1. reaction cyclo[CCCHCHCHCH]* → CCHCHCHCHC* on Si/Ti-terminated C54-TiSi2(131) (axes a < b < c): harmonic transition-state theory on RPBE//rev-vdW-DF2 (remark: a much lower path may exist) log10 of the forward rate constant in s⁻¹ (200 °C) -0.1, log10 of the forward rate constant in s⁻¹ (300 °C) 2.4, log10 of the forward rate constant in s⁻¹ (400 °C) 4.2, log10 of the backward rate constant in s⁻¹ (300 °C) 7.1
2. surface reaction MoCl5(a) → MoCl4(a) + Cl(a) on the Si termination of tetragonal MoSi2(112) in the presence of 4.8 preadsorbed Cl atoms per nm², 1.24 nm² cell: harmonic transition-state theory on optB88-vdW//rev-vdW-DF2 (remark: the same calculation in rev-vdW-DF2 missed its lab check on clean surfaces' barriers; the surface itself rearranges; the layer rearranges into a higher form than its reference, and a lower one may exist; it may split as it lands; may be too fast, as any rise to the separated fragments isn't counted) log10 of the forward rate constant in s⁻¹ (200 °C) 7.5, log10 of the forward rate constant in s⁻¹ (300 °C) 8.5, log10 of the forward rate constant in s⁻¹ (400 °C) 9.1
3. CH3CH2I* → C2H5* + I* on Mo(110) with 5.3 × 10¹⁴ I atoms/cm² present beforehand, 1.12 nm² cell: harmonic transition-state theory on rev-vdW-DF2 (remark: this method missed its lab check on clean surfaces' barriers) log10 of the forward rate constant in s⁻¹ (200 °C) 6.9, log10 of the forward rate constant in s⁻¹ (300 °C) 8.0, log10 of the forward rate constant in s⁻¹ (400 °C) 8.7
4. reaction IrCp(CO)2* → Ir(CO)2* + (Cp)* on Ir(111) precovered with 1.9 (Cp) per nm², 1.61 nm² cell: harmonic transition-state theory on rev-vdW-DF2 (remark: this method missed its lab check on clean surfaces' barriers; an adsorbate's ring lies on the surface, and has nearly left its metal; the layer has a lower arrangement that the search missed; may be too fast, as any rise to the separated fragments isn't counted) log10 of the forward rate constant in s⁻¹ (200 °C) 7.5, log10 of the forward rate constant in s⁻¹ (300 °C) 8.7, log10 of the forward rate constant in s⁻¹ (400 °C) 9.5
5. CH2CCH2* → CH2CCH* + H* step on a η2-CuAl(001) slab with Al/Cu termination, Miller indices referred to axes b < c < a: harmonic transition-state theory on optB88-vdW//rev-vdW-DF2 (remark: the same calculation in rev-vdW-DF2 missed its lab check on barriers) log10 of the forward rate constant in s⁻¹ (200 °C) -3.1, log10 of the forward rate constant in s⁻¹ (300 °C) -0.2, log10 of the forward rate constant in s⁻¹ (400 °C) 1.8, log10 of the backward rate constant in s⁻¹ (300 °C, per site at unit coverages) 5.4, log10 of the reaction probability per collision from the gas (300 °C) 0.0
6. the reaction CCCHO* + O* → CCCO* + OH* on Rh(100): harmonic transition-state theory on optB88-vdW//rev-vdW-DF2 (remark: the same calculation in rev-vdW-DF2 missed its lab check on barriers) log10 of the forward rate constant in s⁻¹ (200 °C, per site at unit coverages) 0.6, log10 of the forward rate constant in s⁻¹ (300 °C, per site at unit coverages) 3.0, log10 of the forward rate constant in s⁻¹ (400 °C, per site at unit coverages) 4.6, log10 of the backward rate constant in s⁻¹ (300 °C, per site at unit coverages) 2.6
7. reaction Co(Cp)* + H* → Co* + CpH* on Co/Si-terminated CoSi2(110): harmonic transition-state theory on RPBE//rev-vdW-DF2 (remark: the saddle is only one stage's, and another may be higher; DFT didn't follow the whole path) log10 of the forward rate constant in s⁻¹ (200 °C, per site at unit coverages) 6.0, log10 of the forward rate constant in s⁻¹ (300 °C, per site at unit coverages) 7.5, log10 of the forward rate constant in s⁻¹ (400 °C, per site at unit coverages) 8.5, log10 of the backward rate constant in s⁻¹ (300 °C, per site at unit coverages) 1.7
8. Ta(CH3O)5* dissociation into Ta(CH3O)4* + CH3O* on the nitrogen-terminated (10-11) surface of ε-TaN: harmonic transition-state theory on rev-vdW-DF2 (remark: this method missed its lab check on barriers) log10 of the forward rate constant in s⁻¹ (200 °C) 8.1, log10 of the forward rate constant in s⁻¹ (300 °C) 8.9, log10 of the forward rate constant in s⁻¹ (400 °C) 9.5, log10 of the backward rate constant in s⁻¹ (300 °C, per site at unit coverages) -2.7, log10 of the reaction probability per collision from the gas (300 °C) 0.0
9. reaction AlH3(N(CH3)3)* → AlH2(N(CH3)3)* + H* on Al/Ni-terminated NiAl(110) precovered with 2.1 PF3 per nm², 0.94 nm² cell: harmonic transition-state theory on r²SCAN+rVV10//rev-vdW-DF2 (remark: the same calculation in rev-vdW-DF2 missed its lab check on clean surfaces' barriers; may be too fast, as any rise to the separated fragments isn't counted) log10 of the forward rate constant in s⁻¹ (200 °C) 12.7, log10 of the forward rate constant in s⁻¹ (300 °C) 12.7, log10 of the forward rate constant in s⁻¹ (400 °C) 12.7, log10 of the reaction probability per collision from the gas (300 °C, if the layer doesn't block it) 0.0
10. SiCl4* → SiCl3* + Cl* over Ni/Si-terminated NiSi(111) carrying 1.9 dmap/nm², 1.54 nm² cell, dmap: 1-dimethylamino-2-propoxide: harmonic transition-state theory on r²SCAN+rVV10//rev-vdW-DF2 (remark: the same calculation in rev-vdW-DF2 missed its lab check on clean surfaces' barriers; the layer has a lower arrangement that the search missed; DFT didn't follow the whole path; may be too fast, as any rise to the separated fragments isn't counted) log10 of the forward rate constant in s⁻¹ (200 °C) 9.4, log10 of the forward rate constant in s⁻¹ (300 °C) 9.9, log10 of the forward rate constant in s⁻¹ (400 °C) 10.2, log10 of the reaction probability per collision from the gas (300 °C, if the layer doesn't block it) -2.3
11. the reaction CH3C(CH2)CH2* → CH3C(CH)CH2* + H* on Al/Cu-terminated θ-CuAl2(101): harmonic transition-state theory on rev-vdW-DF2 (remark: this method missed its lab check on barriers; the surface itself rearranges) log10 of the forward rate constant in s⁻¹ (200 °C) 1.8, log10 of the forward rate constant in s⁻¹ (300 °C) 3.7, log10 of the forward rate constant in s⁻¹ (400 °C) 5.1
12. reaction Si3H8* → SiH3SiHSiH3* + H* on Si-terminated PtSi(011) (axes b < a < c) precovered with 4.4 PF3 per nm², 1.58 nm² cell: harmonic transition-state theory on rev-vdW-DF2 (remark: this method missed its lab check on clean surfaces' barriers; the layer has a lower arrangement that the search missed; the search may have missed a lower arrangement of the layer; may be too fast, as any rise to the separated fragments isn't counted) log10 of the forward rate constant in s⁻¹ (200 °C) 8.6, log10 of the forward rate constant in s⁻¹ (300 °C) 9.0, log10 of the forward rate constant in s⁻¹ (400 °C) 9.3, log10 of the reaction probability per collision from the gas (300 °C, if the layer doesn't block it) -3.4
13. SiH2F* ⟶ SiH2* + F* on the Si-terminated ZrSi2(021) surface (c < a < b): harmonic transition-state theory on optB88-vdW//rev-vdW-DF2 (remark: the same calculation in rev-vdW-DF2 missed its lab check on barriers) log10 of the forward rate constant in s⁻¹ (200 °C) 4.5, log10 of the forward rate constant in s⁻¹ (300 °C) 5.9, log10 of the forward rate constant in s⁻¹ (400 °C) 6.8, log10 of the backward rate constant in s⁻¹ (300 °C, per site at unit coverages) 5.4
14. reaction Ru(C6H6)(chd)* → Ru(cyclo[CH2CHCHCHCHCH])(C6H6)* + H* on Al-terminated RuAl(100) precovered with 14.9 Al per nm², 1.61 nm² cell, chd: 1,3-cyclohexadiene: harmonic transition-state theory on r²SCAN+rVV10//rev-vdW-DF2 (remark: the same calculation in rev-vdW-DF2 missed its lab check on clean surfaces' barriers; the barrier may be too high, as the path starts above the reactants' lowest state; the layer is metastable; the barrier may be too low, as DFT didn't follow the whole path; may be too fast, as any rise to the separated fragments isn't counted) log10 of the forward rate constant in s⁻¹ (200 °C) 5.8, log10 of the forward rate constant in s⁻¹ (300 °C) 6.8, log10 of the forward rate constant in s⁻¹ (400 °C) 7.5, log10 of the reaction probability per collision from the gas (300 °C) -3.6
15. the reaction CH3CH2OH* → CH3CHOH* + H* on Ru(0001) precovered with 2.9 PF3 per nm², 1.02 nm² cell: harmonic transition-state theory on r²SCAN+rVV10//rev-vdW-DF2 (remark: the same calculation in rev-vdW-DF2 missed its lab check on clean surfaces' barriers) log10 of the forward rate constant in s⁻¹ (200 °C) 6.2, log10 of the forward rate constant in s⁻¹ (300 °C) 7.3, log10 of the forward rate constant in s⁻¹ (400 °C) 8.1, log10 of the backward rate constant in s⁻¹ (300 °C, per site at unit coverages) 5.6
16. reaction TiCpCl3* → TiCpCl2* + Cl* on Al-terminated Al3Ti(110) precovered with 2.9 CH3CH(CH2)CH3 per nm², 1.4 nm² cell: harmonic transition-state theory on optB88-vdW//rev-vdW-DF2 (remark: the same calculation in rev-vdW-DF2 missed its lab check on clean surfaces' barriers; the program warned about an electronic state; the layer rearranges into a higher form than its reference, and a lower one may exist; the search may have missed a lower arrangement of the layer; may be too fast, as any rise to the separated fragments isn't counted) log10 of the forward rate constant in s⁻¹ (200 °C) 5.9, log10 of the forward rate constant in s⁻¹ (300 °C) 6.8, log10 of the forward rate constant in s⁻¹ (400 °C) 7.5